Calculated properties

clean, 2×1-reconstructed (001) face of silicon, band of the scissor of GeH2 bonded to Ge (mixed with the scissor of GeH2 bonded to two Ge; one mode per cell) at the reacting site after the step Ge2H6(g) → Ge2H5* + H* (at neighbouring atoms of two dimers in one row (bare Si and bare Ge)), cell area 2.4 nm²
functional: rev-vdW-DF2
remark: the product may have lower forms
vibrational frequency in the harmonic approximation: 800 cm-1